DFT results

MACE-MPA-0 (machine-learned potential) predicts that Ta2Nb3HfC6 (P3m1) has a softest optical mode frequency at q = 0 (negative if unstable) of 79.06 cm^-1.
DFT-r2SCAN gives RbMgP (P4/nmm) a softest optical mode frequency at q = 0 (negative if unstable) of 74.01 cm^-1, an orientation-averaged phonon thermal conductivity at room temperature of 3.752 W m⁻¹ K⁻¹, a 300 K lattice thermal conductivity (LTC) transverse to the c axis of 4.951 W m⁻¹ K⁻¹, a κL along the c axis at room temperature of 1.354 W m⁻¹ K⁻¹ and a mean κ_lat of the monoisotopic crystal at room temperature of 3.804 W m⁻¹ K⁻¹.
DFT-r2SCAN predicts that CdZn2S2Se (C222) (+1% equibiaxial strain in (001)) has a softest optical mode frequency at q = 0 (negative if unstable) of 30.15 cm^-1.
DFT-PBEsol predicts that LaTiAs2 (R-3m) has a softest optical mode frequency at q = 0 (negative if unstable) of 128.6 cm^-1, a phonon-limited basal-plane resistivity at room temperature of 37.57 μΩ·cm, a 300 K lattice-scattering resistivity along c of 28.19 μΩ·cm, a λ of 0.334 and an electron mean free path at room temperature of 4.995 nm.
DFT-PBEsol gives YCd2SbO6 (R3) a softest optical mode frequency at q = 0 (negative if unstable) of 86.57 cm^-1, a one-third of the trace of the high-frequency dielectric tensor of 4.667, a static refractive index n(0) averaged over directions of 2.160 and a Δn (ne − no) of -0.057.
DFT-r2SCAN predicts that IrGe2 (Pnnm) has a softest optical mode frequency at q = 0 (negative if unstable) of 64.58 cm^-1.
DFT-HSE06 gives AlCu (P6/mmm) (+2.4% [1-100] uniaxial strain, lateral dimensions fixed) a softest optical mode frequency at q = 0 (negative if unstable) of 78.27 cm^-1.
DFT-r2SCAN predicts that AlBP2 (Pmn21) (+1.5% uniaxial strain along [100]) has a softest optical mode frequency at q = 0 (negative if unstable) of 113.1 cm^-1, an orientation-averaged phonon thermal conductivity at room temperature of 62.34 W m⁻¹ K⁻¹ and a mean κ_lat of the monoisotopic crystal at room temperature of 63.10 W m⁻¹ K⁻¹.
EAM (force field) gives MgPtCu4 (F-43m) a softest optical mode frequency at q = 0 (negative if unstable) of 67.85 cm^-1.
DFT-PBEsol gives Ag2SiTe3 (C2/c) a softest optical mode frequency at q = 0 (negative if unstable) of -32.42 cm^-1.
HSE03 predicts that Pd2In3 (P-3m1) (under biaxial strain of -2.4% in the (0001) plane, other dimensions fixed) has a softest optical mode frequency at q = 0 (negative if unstable) of 95.63 cm^-1.
DFT (LDA) gives CoAgTe4 (P2/m) (at 1.5 GPa) a softest optical mode frequency at q = 0 (negative if unstable) of 73.12 cm^-1.